monoclinic AsBi₂Ge₈P₃ (Pm, No. 6) by DFT-r2SCAN -> calculated density 6.645 g/cm³, average distance from each atom to its closest neighbor 2.624 Å, lattice constant a 6.584 Å, lattice parameter b 3.806 Å, unit-cell parameter c 11.84 Å, β angle of the conventional unit cell 100.6 deg
orthorhombic AlB₂Ga₂N₅ (Imm2, No. 44) by DFT-PBEsol -> energy at which optical absorption first reaches 10 per micrometre 4.469 eV, R at 589 nm 17.07 %, real part of the complex refractive index at 589 nm 2.408, optical extinction coefficient at a wavelength of 589 nm 0.000, real part of the complex refractive index at 193 nm 3.058, optical extinction coefficient at a wavelength of 193 nm 0.793
orthorhombic AlF₈Nb (Amm2, No. 38) by HSE06+D3 -> energy at which optical absorption first reaches 10 per micrometre 7.984 eV, R at 589 nm 3.331 %, real part of the complex refractive index at 589 nm 1.446, optical extinction coefficient at a wavelength of 589 nm 0.000, real part of the complex refractive index at 193 nm 1.612, optical extinction coefficient at a wavelength of 193 nm 0.001
cubic InO₆Sn₂Ta (Fm3̄m, No. 225) by DFT-r2SCAN (remark: doubtful) -> optical extinction coefficient at a wavelength of 589 nm 0.001